DFT results

VB2 (R-3m) was studied in SevenNet-0 (machine-learned potential), where its lowest zone-center optical phonon frequency (negative if imaginary) equals 176.1 cm⁻¹.